| crystal | space group | case | theory | remark | result | lab value |
|---|---|---|---|---|---|---|
| MgYAlGe$_2$ | #156 | - | r²SCAN | - | density 4.356 g/cm³; mean distance to the nearest neighbour 2.677 Å; lattice constant a 4.264 Å; lattice constant c 6.911 Å; mean distance from the Al site to its 4 nearest neighbours 2.622 Å | - |
| L12 FePt3 | Pm-3m | +1.6% biaxial strain in the (001) plane | r²SCAN | not the ground state | density 17.89 g/cm³; mean distance to the nearest neighbour 2.745 Å; shortest distance from Pt to its first shell of neighbours 2.745 Å; longest distance from Pt to its first shell of neighbours 2.794 Å; strain normal to the (001) plane -2.008 % | unstrained FePt3 (isoferroplatinum, Pm-3m): density = 18.42 g/cm³ (calculated from X-ray cell) |
| ZnSc$_2$SnN$_4$ | #82 | - | r²SCAN | - | density 4.904 g/cm³; mean distance to the nearest neighbour 2.081 Å; lattice constant a 4.810 Å; lattice constant c 9.660 Å; mean distance from the Sc site to its 4 nearest neighbours 2.094 Å | - |
| BaAg$_2$Si$_2$ | #139 | - | PBEsol | - | density 6.517 g/cm³; mean distance to the nearest neighbour 2.689 Å; lattice constant a 4.499 Å; lattice constant c 10.31 Å; mean distance from the Si site to its 5 nearest neighbours 2.590 Å | - |
| Mg4TeO3 | P63mc | - | r²SCAN | - | density 3.545 g/cm³; mean distance to the nearest neighbour 2.098 Å; lattice constant a 7.253 Å; lattice constant c 5.610 Å; mean distance from Te to its 4 nearest neighbours 2.650 Å; mean distance from O to its 4 nearest neighbours 2.065 Å | - |
| In$_2$S (indium(I) sulfide) | #164 | - | r²SCAN | - | density 5.687 g/cm³; mean distance to the nearest neighbour 2.841 Å; lattice constant a 3.996 Å; lattice constant c 5.526 Å; mean distance from the S site to its 6 nearest neighbours 2.841 Å | In2S (phase not stated): density = 5.87 g/cm³ |
| ordered HgSn$_{0.5}$Ge$_{0.5}$Sb$_2$ | #82 | - | r²SCAN | - | density 6.746 g/cm³; mean distance to the nearest neighbour 2.731 Å; lattice constant a 6.468 Å; lattice constant c 12.70 Å; mean distance from the Sb site to its 4 nearest neighbours 2.786 Å | - |
| Nb$_6$V$_4$CrFe | #12 | - | PBEsol | - | density 8.123 g/cm³; mean distance to the nearest neighbour 2.659 Å; lattice constant b 6.175 Å; β of the conventional cell 108.1 °; mean distance from Cr to its 8 nearest neighbours 2.660 Å; mean distance from Fe to its 8 nearest neighbours 2.660 Å | - |